Calculated properties

HSEsol+SOC gives Pt5PbP [P4/mmm] (-1.2% biaxial strain in the (110) plane) a calculated E_gap of 0.00 eV.
vdW-DF-C09 gives alpha-quartz SiO2 [P3221] a calculated E_gap of 6.00 eV. Experimentally, it has a band gap of 8.9 eV (hexagonal, direct).
LAK gives Ni5Mn2Sb [No. 139] a calculated E_gap of 0.00 eV.
BLYP+D3(BJ) predicts that In4Ga2Se5S [No. 156] (+2.4% uniaxial strain along [1-100], other dimensions held) (remark: doubtful: a control may not isolate what it is meant to, or may not be quite as described) has a calculated E_gap of 0.38 eV.
GGA-PBEsol predicts that Ag [Im-3m] (at 10 GPa) has a calculated E_gap of 0.00 eV. Measurements on Ag (Fm-3m) at ambient pressure find a band gap of 0 eV (a metal, no gap).
HSEsol predicts that Hg3Zn3Se5Te [No. 156] has a calculated E_gap of 0.45 eV.
evGW@r2SCAN predicts that Ba2HgAs2 [No. 36] (-2.4% biaxial strain in the (001) plane) has a calculated E_gap of 0.47 eV.
HSE gives HfTi3O8 [No. 12] a calculated E_gap of 3.46 eV.
GGA-PBEsol predicts that a sheet of CdGe5O6 has a calculated E_gap of 1.33 eV.
HSE predicts that SrPdP2O6 [No. 146] has a calculated E_gap of 2.51 eV.
BLYP gives MoTlOF2 [No. 123] (P4/mmm order) a calculated E_gap of 0.00 eV.
DFT-LDA gives Ag5GaAs [No. 123] a calculated E_gap of 0.00 eV.
vdW-DF2 predicts that InGa6P7 [No. 160] has a calculated E_gap of 1.00 eV.
r²SCAN predicts that Li2HgSnSSe3 [No. 8] has a calculated E_gap of 1.34 eV.
HSE gives Hg2Cd3Se4Te [Imm2] a calculated E_gap of 0.58 eV.
HSE predicts that Li2ZnGeSe4 [I-42m] (on the lattice of Li2ZnGeS4) has a calculated E_gap of 2.59 eV. In the lab, unstrained Li2ZnGeSe4 (monoclinic, Pc) shows a band gap of 2.5 eV (approximate value).
BEEF-vdW predicts that Pd2CoNiSb8 [No. 2] (-0.75% biaxial strain in the (001) plane) has a calculated E_gap of 0.00 eV.
HSE predicts that BaCa2NP [No. 123] has a calculated E_gap of 0.50 eV.
B1WC gives SiC [P3m1] (-1% uniaxial strain along [1-100]) a calculated E_gap of 2.57 eV. In the lab, unstrained SiC (phase not stated) shows a band gap of 2.3 eV (298 K, one of two polymorphs).
DFT-LDA gives Ba2SrY3Ag3Sn3 [No. 44] a calculated E_gap of 0.00 eV.
AM05 predicts that ZrTi2V6 [No. 12] (on the lattice of ZrTi2Nb6) has a calculated E_gap of 0.00 eV.
DFT-LDA predicts that C14H24Sn2 [No. 12] has a calculated E_gap of 4.43 eV.
r²SCAN gives C38H22 [No. 14] (at 1 GPa) a calculated E_gap of 1.32 eV.
HSEsol gives YCo [Cmcm] a calculated E_gap of 0.00 eV.
HSE06+D3 predicts that GeSSe [No. 46] (on the lattice of SiSSe) has a calculated E_gap of 2.62 eV.
non-SCC DFTB+LJ (tight binding) gives C10H12N2 [No. 9] (at 1.5 GPa) a calculated E_gap of 3.79 eV.
PBEsol+D3(BJ) gives Rb3SbBr6 [No. 225] a calculated E_gap of 2.77 eV.
HSE predicts that CuInSnTeSe3 [No. 1] (-1.2% uniaxial strain along [010]) has a calculated E_gap of 1.23 eV.
GGA-PBEsol gives Ta2Ge [I4/mmm] (on the lattice of Ta2Sn) a calculated E_gap of 0.00 eV. Experiment gives unstrained Ta2Ge (phase not stated) a band gap of 0 eV (a metal, no gap).
HSE gives Ba2PtNiSb2 [P-6m2] a calculated E_gap of 0.00 eV.
GGA-PBEsol predicts that CdMg4O5 [No. 139] has a calculated E_gap of 1.39 eV.
LAK gives Ta2W5 [C2/m] a calculated E_gap of 0.00 eV.